DFT results

Task: estimate the r2SCAN result for cubic CaPtP (#198).
Answer: electron occupation of the 5d subshell per platinum atom 9.0, normalized first moment of the occupied Pt 5d projected density of states about E<sub>F</sub> -4.08 eV, electron occupation of the 3p subshell per phosphorus atom 4.1 and normalized first moment of the occupied P 3p projected density of states about E<sub>F</sub> -4.28 eV

Q: What does r2SCAN+rVV10 give for C7H6ClFN2S (P-1)?
A: The electron occupation of the 2p subshell per carbon atom is 2.6, the centroid of the occupied C 2p PDOS (E<sub>VBM</sub> = 0) is -5.50 eV, the electron occupation of the 1s subshell per hydrogen atom is 0.6, the centroid of the occupied H 1s PDOS (E<sub>VBM</sub> = 0) is -7.01 eV, the electron occupation of the 2p subshell per nitrogen atom is 3.9 and the centroid of the occupied N 2p PDOS (E<sub>VBM</sub> = 0) is -5.87 eV.

Task: estimate the r2SCAN+rVV10 result for NaPbBiBr6 (P-31c).
Answer: electron occupation of the 6s subshell per lead atom 2.0, centroid of the occupied Pb 6s PDOS (E<sub>VBM</sub> = 0) -6.26 eV, electron occupation of the 6p subshell per lead atom 1.4, electron occupation of the 6s subshell per bismuth atom 2.0, centroid of the occupied Bi 6s PDOS (E<sub>VBM</sub> = 0) -9.45 eV and electron occupation of the 6p subshell per bismuth atom 2.0

Task: estimate the r2SCAN+rVV10 result for Cs6Br2Cl3F (C2/m).
Answer: electron occupation of the 2p subshell per fluorine atom 5.8 and centroid of the occupied F 2p PDOS (E<sub>VBM</sub> = 0) -0.79 eV